Computed values

Cu (#225), molybdenum impurity atom on the (100) facet, substitutional Mo on a top-layer Cu site at the step foot of unreconstructed vicinal (9 -1 1), 11.4 Å wide terraces, one Mo every 7.6 Å along the [011] step direction; r2SCAN+rVV10 on rescaled PBEsol geometries (remark: relaxed with another moment than this method's); magnetic moment of Mo: 1.7 μB